Simulation summary

At the r²SCAN level, Sc2ZrAlN (P4/mmm) shows a reflectance (450 nm) of 53 %, a reflectance (550 nm) of 57 %, a reflectance (633 nm) of 53 % and a reflectance (650 nm) of 52 %.

According to r2SCAN shifted to the HSE06 gap, Na2Cu5Si4O14 (P-1) has an onset of direct absorption at 1 per μm of 4.05 eV, a calculated onset above band gap of 0.01 eV, an onset of direct absorption at 10 per μm of 4.12 eV, a direct absorption at 589 nm of 0.00 per μm and an efficiency of an ideal solar cell 0.5 μm thick by direct absorption of 0.0 %.

According to r²SCAN, V12Ga3Si (Pmmm) has a mean Bader charge (V) of 0.42 e, a mean Bader charge (Ga) of -1.20 e and a mean Bader charge (Si) of -1.48 e.

According to r²SCAN, Sr2AgMoO6 (P2_1/c) has a nearest neighbours (Mo–O) of 1.91 Å, a nearest neighbours (Ag–O) of 2.11 Å and a nearest neighbours (Sr–O) of 2.49 Å.

According to r²SCAN, LaRu2GeSi (I4mm) has a calculated band gap of 0.0 eV.

At the r2SCAN shifted to the HSE06 gap level, Cs2K4Mg2O5 (C2/m) shows an onset of direct absorption at 1 per μm of 3.60 eV, a calculated onset above band gap of 0.28 eV, an onset of direct absorption at 10 per μm of 4.25 eV, a direct absorption at 589 nm of 0.00 per μm and an efficiency of an ideal solar cell 0.5 μm thick by direct absorption of 0.9 %.

At the r²SCAN level, Mn6Ge2N (P-4m2) shows a mean Bader charge (Mn) of 0.60 e, a mean Bader charge (Ge) of -0.96 e and a mean Bader charge (N) of -1.69 e.

At the r²SCAN level, LaSc2Al3 (P4/mmm) (remark: metallic, and in good metals electrons carry most of the heat) shows a bulk over shear modulus of 1.73, a longitudinal sound speed of 5.54 km/s, a transverse sound speed of 3.16 km/s, a mean sound speed of 3.52 km/s, a Debye temperature of 375 K and a minimum lattice thermal conductivity of 0.85 W/(m K).